Computed values

## α-quartz SiO₂, Te replacing O, q = 0
r2SCAN results
remark: such values missed their lab check; the frozen core may make Si's shifts 10 to 20% too large
Si 2p binding energy shift from the defect-free crystal in the initial-state approximation, for one atom 2.4 Å from the defect centre (lower value of 2 site types at this distance): -0.19 eV
Si 2p BE(defective) − BE(pristine), initial state only, single atom, higher-valued of 2 kinds of site at 2.4 Å from the defect centre: -0.06 eV
Si 2p binding energy shift relative to defect-free bulk in the initial-state approximation (single atom 3.3 Å from the defect centre): 0.12 eV
Si 2p binding energy shift relative to defect-free bulk in the initial-state approximation (single atom 3.6 Å from the defect centre): 0.06 eV